First-principles data

When heavily doped InGaZnO4 (R3m) in which 1.4×10²¹ niobium atoms per cm³ replace 11.1% of the indium atoms (periodically doped crystal, Ga and Zn segregated by layer, neutral dopants in a C_s configuration, cell held at the pristine r2SCAN size and shape, no spin-orbit interaction) is calculated with TASK on r2SCAN geometries (remark: not checked against measurements; another form is close in energy, and other methods may prefer it; dopant states pin the Fermi level, so the carrier count is an estimate), the mean energy of the lowest majority-spin Nb d level in the conduction band (above the valence band edge) is 2.86 eV, the bottom of the lowest majority-spin Nb d level in the conduction band (above the valence band edge) is 2.79 eV, the top of the lowest majority-spin Nb d level in the conduction band (above the valence band edge) is 2.94 eV, the lowest majority-spin Nb d-level occupancy in the CB is 100 % and the share on Nb of the lowest majority-spin Nb d level in the conduction band is 77 %.